DFT results

formula	system	theory	cell parameter a [Å]	cell parameter along the b axis [Å]	unit-cell edge length c [Å]	average of the 4 shortest interatomic distances from the doping site [Å]	ΔV/V (per-atom volumes) [%]
scandium aluminate perovskite	As atom occupying an O lattice site (site 1 of 2), doped with 4.17% arsenic	PBE	5.346	7.415	5.084	2.417	5.430